ωB97M-V//ωB97X-D3(BJ) run on gas-phase ligand exchange Sc(Me-amd)Cp2 + AlCl3 → Sc(Me-amd)CpCl + AlCpCl2, Me-amd: N,N'-dimethylacetamidinate (remark: not checked against measurements) finished: molar reaction enthalpy ΔrH at T = 298 K = 23.0 kJ mol⁻¹, Gibbs free energy of the products relative to the reactants at 100 °C and 1 bar = 10.9 kJ mol⁻¹, Gibbs free energy of the products relative to the reactants at 200 °C and 1 bar = 7.8 kJ mol⁻¹, Gibbs free energy of the products relative to the reactants at 300 °C and 1 bar = 4.7 kJ mol⁻¹, Gibbs free energy of the products relative to the reactants at 400 °C and 1 bar = 1.7 kJ mol⁻¹
rev-vdW-DF2 run on atomic O on the Si-terminated C49-TiSi2(021) surface, axes a < c < b, the most weakly bound atom of an adsorbed layer of 4.9 O atoms/nm² (4 per cell), with the others left on the surface, most stable site (remark: the real surface would probably be partly covered by its own adatoms) finished: frequency ν of the softest of the three localized O modes with the host held fixed = 355 cm-1, O vib. freq. (fixed host, 2nd highest of 3 modes) = 404 cm-1, largest of the three oxygen vibration frequencies in the rigid-lattice approximation = 529 cm-1
PBE0-D3(BJ)//ωB97X-D3(BJ) run on gas-phase abstraction W((CH3)3CN)2(N(CH3)2)2 + CH3 → W((CH3)3CN)2(CH3NCH2)(N(CH3)2) + CH4 (remark: the same calculation in ωB97M-V missed its lab check on activation energies) finished: enthalpy of the doublet transition state relative to the separated reactants at 298 K = 16.1 kJ mol⁻¹
B2GP-PLYP-D3(BJ)//ωB97X-D3(BJ) run on the gas-phase dissociation As(SMe)3 → As(SMe)2 + SMe (remark: not checked against measurements) finished: bond dissociation energy at 0 K = 2.45 eV
HSE06 ΔSCF on r2SCAN geometries run on amorphous indium gallium zinc oxide with an atomic ratio of In:Ga:Zn = 1:2:1, Ga atom (with a share of the trapped electrons; neighbours O at 1.92, 1.92 and 1.99 Å; nearest metal Zn at 2.44 Å; 1.73 Å from the defect) at an O vacancy holding one H (charge -1; as H on metal; the missing O was bonded to 2 In and 1 Ga; nearest metals Zn at 1.6 Å, Ga at 1.7 Å, In at 2.3 Å, In at 2.5 Å and In at 3.7 Å) (remark: not checked against measurements; a learned potential made the glass; metals trap two of the electrons, and in HSE06 such forms are almost never as stable as charge +1; without the cell's charged background, about 0.2 eV higher per unit of positive charge) finished: ΔEB(Ga 2p) with respect to the pristine-film Ga average = -0.75 eV
rev-vdW-DF2 run on reaction of adsorbed BH3 with adsorbed F to give adsorbed BH2 and adsorbed HF on Ru(0001) pre-covered with 11.8 F atoms per nm², in-plane cell area 1.02 nm² (remark: this method missed its lab check on clean surfaces' barriers; only an estimate, as no saddle converged) finished: barrier height from the separately adsorbed reactants = 1.53 eV
r2SCAN+rVV10 run on N2H4(ads) on bare β-phase Si3N4(0001), molecularly adsorbed at 0.67 per nm² (remark: the surface is metastable, as it has a lower form) finished: net atoms-in-molecules (Bader) charge on the adsorbate = 0.00 e, vacuum-level change caused by the adsorbate = -0.46 eV
r²SCAN run on wurtzite BeO (P63mc), vacancy of O, net spin 1 μB at charge -3 and 0 μB at charge -4, in a metastable form at charge -3 (remark: one charge is never the lowest (negative U); the same atoms are lower as another defect; an unsure charge correction; such values missed their lab check) finished: Franck–Condon energy EFC in final charge state -3, from the ground-state geometry of initial charge state -4 = 1.90 eV, Franck–Condon energy EFC in final charge state -4, from the ground-state geometry of initial charge state -3 = 1.37 eV
HSE06 on r2SCAN geometries run on amorphous indium gallium zinc oxide with an atomic ratio of In:Ga:Zn = 5:1:6, Ga atom (bonded to 4 O; 2.95 Å from the defect) at interstitial H (charge -1; as a hydroxyl; nearest metals Zn at 2.3 Å, Zn at 2.4 Å, Zn at 2.5 Å, In at 2.9 Å and Zn at 2.9 Å) (remark: such values missed their lab check; a learned potential made the glass; it may ionize in a larger cell; metals trap two of the electrons, and in HSE06 such forms are almost never as stable as charge +1; includes a lasting rearrangement of the glass) finished: nuclear quadrupole coupling constant C_Q of ⁷¹Ga = -9.1 MHz
ωB97M-V//ωB97X-D3(BJ) run on protolytic elimination of HI from TiClI3 + HCl to form TiCl2I2 in the gas phase (remark: this method missed its lab check on transition metals' reaction enthalpies) finished: molar reaction enthalpy ΔrH at T = 298 K = -14.3 kJ mol⁻¹, Gibbs free energy of the products relative to the reactants at 100 °C and 1 bar = -18.0 kJ mol⁻¹, Gibbs free energy of the products relative to the reactants at 200 °C and 1 bar = -19.4 kJ mol⁻¹, Gibbs free energy of the products relative to the reactants at 300 °C and 1 bar = -20.8 kJ mol⁻¹, Gibbs free energy of the products relative to the reactants at 400 °C and 1 bar = -22.2 kJ mol⁻¹
ωB97M-V with measured sublimation enthalpies run on the reaction Ni(tmeda)Cl2(g) + 4/21 O3(g) → Ni(s) + 6/7 tmeda(g) + 2/7 HCN(g) + 4/7 CO(g) + 2 HCl(g), tmeda: tetramethylethylenediamine (remark: this method missed its lab check) finished: change in enthalpy on reaction, ΔH, at 298 K = 0.65 eV
rev-vdW-DF2 run on SiCl2F2 adsorbed at the Si-terminated ZrSi2(021) surface, indexed with c < a < b (remark: this method missed its lab check) finished: energy of adsorption (negative = exothermic) = -0.30 eV, reaction energy of formation from gaseous HF, SiH4, HCl and H2 = -4.43 eV
r2SCAN on HSE06 geometries run on wurtzite aluminum nitride (P63mc, No. 186), Hf_Al-O_N associate, charge +1, spin 1/2, about C1 symmetry, nucleus: Al with 4 N at 1.88 to 1.90 Å, 5.32 Å from the atom with the most spin finished: ²⁷Al quadrupolar coupling constant = 1.73 MHz, spin density integrated over the atom's Voronoi cell = 0.011 electrons
RPBE ΔSCF on r2SCAN+rVV10 geometries run on bare cubic TaN(100), distorted, N atom (bonded to 2 C and Si, and to Ta of the surface; one of 2 alike) of intact adsorbed SiH2(NEt2)2, coverage 0.65 per nm² (remark: not checked against measurements; the thin slab distorts; the surface is metastable, as it has a lower form; the slab is probably too thin, so it may be 0.4 eV off; the hole is probably overscreened in this small cell) finished: core-level N 1s binding-energy shift (relative to N bonded to 2 C and Si in gaseous SiH2(NEt2)2, after adding the adsorbate-free surface's work function) = -0.44 eV
r2SCAN+rVV10 run on Si–Co–Si-terminated CoSi2(111) dosed from the pristine state to 12.8 adsorbed S per nm², reaction 1/2 S2(g) → S(surface), surface area of 1.10 nm² per cell (remark: not checked against measurements; a rebuilt layer, which a real surface needn't reach) finished: average reaction energy from zero to this coverage = -1.78 eV, mean energy change of the reaction on going from 8.2 nm⁻² to this coverage = -1.14 eV
RPBE//rev-vdW-DF2 run on reaction H2* → 2 H* on Si-terminated tetragonal WSi2(112) precovered with 12.1 Si per nm², in-plane cell area 1.24 nm² (remark: not checked against measurements; the surface itself rearranges) finished: energy of reaction with all species adsorbed separately = -0.39 eV
TASK run on single oxygen vacancy with an added NH unit near the amorphous HfO2/amorphous SiO2 heterointerface, at a depth of 1.2 Å in amorphous HfO2 from interface 1 (remark: one site in one model; a metastable level in HSE06; its depth differs with its charge; the same calculation in HSE06 missed its lab check) finished: (+1/0) charge transition level above the VBM of amorphous HfO2 = 0.24 eV
r2SCAN+rVV10 run on P42/nmc-phase Hf0.5Zr0.5O2 whose cation sites are 12.5% Gd and whose O sites are 3.12% vacant, the vacancies compensating the dopant, film constrained in plane to the (111) net of the polar phase, biaxially strained by -2%, own lowest-energy orientation, alloy modeled by one Hf14Zr14Gd4O62 SQS (remark: this method missed its lab check; the tetragonal cell is distorted, and is tetragonal only on average; nearer to cubic than to tetragonal) finished: energy above the polar Pca2_1 film = -38.9 meV per formula unit
rev-vdW-DF2 run on SiHI2* on Si-terminated NbSi2(10-12) precovered by CH3O* at 7.8 nm⁻², in-plane cell area 1.53 nm² (remark: the surface itself rearranges; includes a transfer of charge that depends on the cell, and is probably overstated) finished: net QTAIM charge on the adsorbate = -0.68 e, ΔWF on adsorption = 2.15 eV, highest adsorbate normal-mode frequency (harmonic approximation) = 1978 cm-1
r2SCAN on HSE06 geometries run on cubic diamond (carbon), Re_C, charge 0, spin 1/2, about D2d symmetry, nucleus: C with 4 C at 1.53 to 1.55 Å, 4.39 Å from the atom with the most spin, mean of 4 alike finished: spin density integrated over the atom's Voronoi cell = 0.001 electrons
r2SCAN+rVV10 + harmonic transition-state theory on rescaled r2SCAN geometries and vibrations run on RhSi (Pnma), S migration by the interstitial mechanism, on the way S takes a site of Si and pushes that atom out, in the fastest direction, along [010], under 1 bar of S2, as if the solution stayed dilute and no compound formed (remark: not checked against measurements) finished: base-10 logarithm of the permeability in atoms per meter per second at 100 °C = -41.1, base-10 logarithm of the permeability in atoms per meter per second at 400 °C = -15.1, base-10 logarithm of the permeability in atoms per meter per second at 800 °C = -2.9
r2SCAN+rVV10 on rev-vdW-DF2 geometries run on clean (110) facet of RuAl, ordered monolayer of the alcohol C8H18O (R-OH → RO* + ½ H2, R = octyl), molecular coverage 3.99 nm⁻², 1 per periodic cell (remark: not checked against measurements; r2SCAN+rVV10's magnetism here may be an artefact) finished: energy of reaction per attached molecule starting from the unfunctionalised substrate and the gas (negative if downhill) = -1.71 eV, work function of the bare surface = 4.80 eV
r2SCAN+rVV10 run on Zn-doped layered hexagonal BeO (41.7% of cation sites, layers held flat), relaxed lattice parameters and positions (zero stress), one Be28Zn20O48 SQS, no configurational averaging finished: mean atomic charge of Be from Bader analysis = 1.76 e, mean atomic charge of Zn from Bader analysis = 1.31 e, mean atomic charge of O from Bader analysis = -1.57 e
r²SCAN run on amorphous indium-gallium oxide (1:5 In:Ga), Ga atom (bonded to 5 O; 2.81 Å from the defect) at interstitial H (charge +1; as a hydroxyl; nearest metals Ga at 2.4 Å, Ga at 2.5 Å, Ga at 2.6 Å, In at 2.8 Å and Ga at 2.8 Å) (remark: such values missed their lab check; a learned potential made the glass) finished: nuclear quadrupole coupling constant C_Q of ⁷¹Ga = -14.2 MHz, ηQ = 0.80